Calculated properties

| Crystal | Symmetry | Functional | Result |
|---|---|---|---|
| CuTi2Sb3 | P-4m2 | r²SCAN | density of electronic states g(E) within roughly 0.2 eV on either side of the Fermi level 0.708 states/eV per atom; G_VRH 54.88 GPa; E_Hill 139.2 GPa; single-crystal elastic constant C11 164.4 GPa; single-crystal elastic constant C12 78.96 GPa; single-crystal elastic constant C13 61.53 GPa |
| orthorhombic CaVO3 | Pnma | r²SCAN | incompressibility 206 GPa |